Simulation summary

Ge with an initial Ga concentration of 1.03×10²⁰ cm⁻³ to a depth of 30 nm and a bulk P concentration of 1×10¹⁷ cm⁻³ after 350 s of diffusion at 633 °C was studied in VASP (PBE), where its active surface dopant concentration Ns equals 10.3 10¹⁹ cm⁻³.
45 nm of Si with 1×10²¹ cm⁻³ P on 1×10¹⁸ cm⁻³ B, after 0.0027 s at 1250 °C with 0.48 times the interstitials was studied in r²SCAN solubility by mass action in a pair-diffusion simulation, where its active surface dopant concentration Ns equals 31.6 10¹⁹ cm⁻³.